DFT results

CaLaBiFeO6 [Pc, No. 7]; r2SCAN+U; lanthanum 5d occupation number per atom 1.2; occupied La 5d band center relative to the Fermi level -3.86 eV; lanthanum 4f occupation number per atom 0.2; occupied La 4f band center relative to the Fermi level -2.99 eV; bismuth 6s occupation number per atom 1.4; occupied Bi 6s band center relative to the Fermi level -9.08 eV
BaCe2ZnP4 [Cmcm, No. 63]; r2SCAN+rVV10; barium 5p occupation number per atom 6.0; VBM-referenced center of mass of the occupied Ba 5p partial DOS -12.61 eV; cerium 5d occupation number per atom 2.4; cerium 4f occupation number per atom 1.0; VBM-referenced center of mass of the occupied Ce 4f partial DOS -0.55 eV; zinc 3d occupation number per atom 9.9
CsReO2F4 [P-421m, No. 113]; r2SCAN+rVV10; cesium 5p occupation number per atom 6.0; VBM-referenced center of mass of the occupied Cs 5p partial DOS -4.30 eV; rhenium 5d occupation number per atom 3.7; VBM-referenced center of mass of the occupied Re 5d partial DOS -4.48 eV; oxygen 2p occupation number per atom 4.5; VBM-referenced center of mass of the occupied O 2p partial DOS -1.76 eV
K2Li(SCN)3 [Pna21, No. 33]; r2SCAN; potassium 3p occupation number per atom 6.0; VBM-referenced center of mass of the occupied K 3p partial DOS -12.23 eV; carbon 2p occupation number per atom 2.1; VBM-referenced center of mass of the occupied C 2p partial DOS -3.83 eV; nitrogen 2p occupation number per atom 3.8; VBM-referenced center of mass of the occupied N 2p partial DOS -3.08 eV
Ba2Pt3AuSn4 [P-4m2, No. 115]; r2SCAN; tin 5s occupation number per atom 1.6; occupied Sn 5s band center relative to the Fermi level -7.49 eV; tin 5p occupation number per atom 2.9; occupied Sn 5p band center relative to the Fermi level -3.02 eV
Na4Zn2GeSi [Amm2, No. 38]; r2SCAN; silicon 3p occupation number per atom 4.0; occupied Si 3p band center relative to the Fermi level -1.77 eV
HoPt2Si2 [P4/nmm, No. 129]; r2SCAN; holmium 5d occupation number per atom 2.2; occupied Ho 5d band center relative to the Fermi level -3.06 eV; platinum 5d occupation number per atom 8.9; occupied Pt 5d band center relative to the Fermi level -4.68 eV; silicon 3p occupation number per atom 2.9; occupied Si 3p band center relative to the Fermi level -4.46 eV
SrGaAsO [P63mc, No. 186]; r2SCAN; arsenic 4p occupation number per atom 4.0; VBM-referenced center of mass of the occupied As 4p partial DOS -2.04 eV; oxygen 2p occupation number per atom 5.2; VBM-referenced center of mass of the occupied O 2p partial DOS -3.11 eV